Rh5In6 in P4/mmm, tetragonal / PBE / magnetic moment: 0.0 Bohr magnetons per atom
CsTiCl3 in Imm2 / r2SCAN+rVV10 / magnetic moment: 0.0 Bohr magnetons per atom
Sr2LuTa3O11 in R-3c, rhombohedral / HSE06 / magnetic moment: 0.0 Bohr magnetons per atom
SrMnSb2 in Pnma / r2SCAN+rVV10 / magnetic moment: 0.0 Bohr magnetons per atom
Hg2MnPt3Se6 in P-3m1, trigonal / r2SCAN / magnetic moment: 0.3 Bohr magnetons per atom
Ba5Cr5O14 in P-3m1, trigonal / r2SCAN+U (remark: the magnetic order is undecided) / magnetic moment: 0.0 Bohr magnetons per atom
Ba2CoTaSe6 in P-3m1, trigonal / r2SCAN / magnetic moment: 0.0 Bohr magnetons per atom
delta-aluminum oxyhydroxide in Pmn2_1, orthorhombic / r2SCAN0 / magnetic moment: 0.0 Bohr magnetons per atom
MgInAlTe4 in I-4 / r2SCAN / magnetic moment: 0.0 Bohr magnetons per atom
Mn5Co2Ga in Pmn2_1, orthorhombic / r2SCAN / magnetic moment: 0.7 Bohr magnetons per atom
FeF2 in Pbca / PBE / magnetic moment: 0.0 Bohr magnetons per atom; vs experimental value: FeF2 (amorphous): saturation moment per atom 1.3 μB (film, approximate; saturated at high field, below 21 K, magnetization)
K2CdO2 in Ibam, orthorhombic / r2SCAN / magnetic moment: 0.0 Bohr magnetons per atom